## alpha-GaN, complex of a vacant Ga site and a substitutional S impurity at the N site, charge 0, spin 1, about C1 symmetry, nucleus: Ga with 4 N at 1.93 to 1.95 Å, 1.93 Å from the atom with the most spin
DD-PBE0 on HSE06 geometries results
e²qQ/h for ⁶⁹Ga: 9.58 MHz
N↑ − N↓ in the atom's Voronoi cell: -0.004 electrons

## beta-Ga₂O₃ in C2/m, monoclinic, complex of a substitutional Ge impurity at the Ga site and a substitutional C impurity at the O site, charge 0, spin 1/2, on the Ga site with 4 O at a mean 1.84 Å and the O site with 3 Ga at a mean 1.87 Å, about C1 symmetry, nucleus: Ga with 3 O at 1.85 to 1.90 Å and 1 C at 1.89 Å, 1.89 Å from the atom with the most spin
DD-PBE0 on HSE06 geometries results
e²qQ/h for ⁶⁹Ga: -38.5 MHz
N↑ − N↓ in the atom's Voronoi cell: 0.009 electrons